Calculated properties

We ran DFT-PBE on the Hg3S2Se(100) surface in I-4m2 (8.4-Å-thick slab) and found that its ionization potential is 5.4 eV.
When the Si(001) surface (slab thickness 8.2 Å, H-passivated) is calculated with DFT-r2SCAN, the calculated energy gap is 1.7 eV. When bulk Si (diamond structure, Fd-3m) is measured, the band gap is 1.11 eV.
When reidite (O4SiZr) is calculated with HSE06@PBE, the calculated energy gap is 6.4 eV. Experiment gives O4SiZr (phase not stated) a band gap of 6.5 eV (approximate).
We ran SevenNet-l3i5+D3(BJ) (machine-learned potential) on the neutral Ti self-interstitial (Ti_i) in MgO10P2Ti2 in P2_1/c (30-atom supercell, elemental reference states) and found that its formation enthalpy is -0.4 eV.
When Cl substituting for Se (Cl_Se) (site 2 of 8) in Al2Ga5InSe8 in P3m1 (Cl doping level: 12.5%) is calculated with PBE+D3(BJ), the average nearest-neighbor distance at the 3-coordinate dopant site is 2.651 Å and the relative change in volume per atom is -1.925 %.
When InGa3P3Sb in P1 is calculated with HSE06@PBE, the calculated energy gap is 1.1 eV.
We ran DFT-PBE on Al7P2As5 in R3m and found that its length of lattice vector a is 4.007 Å and its lattice parameter c is 68.71 Å.
When CuAgGa2Se4 in I-4 is calculated with DFT-r2SCAN, the length of lattice vector a is 5.786 Å and the lattice parameter c is 11.15 Å.
We ran DFT-r2SCAN on the (001) surface of SnTe2 in Pa-3 (14.9 Å film) and found that its electron affinity (EA) is 3.9 eV.
When a neutral O-site vacancy (V_O) in corundum-type Ga2O3 (40-atom supercell) is calculated with PBE+D3 (remark: doubtful: the cell, or its vacuum, may be too small for this result), the calculated largest Eg near the Fermi energy is 2.185 eV and the calculated HOMO-LUMO gap is 2.185 eV. As measured, undoped Ga2O3 (α, corundum, R-3c) has a band gap of 5.1 eV.
We ran DFT (LDA) on Bi substituting for Ge (Bi_Ge) in Ge3Hf3N8 in P-6 (1-in-6 replacement) and found that its calculated largest Eg near the Fermi energy is 0.248 eV and its calculated HOMO-LUMO gap is 0.000 eV.
When In2Ga2AlPAs4 in Cm is calculated with vdW-DF (remark: doubtful: it includes the strain energy of another functional's geometry), the formation energy per atom is -0.3 eV/atom.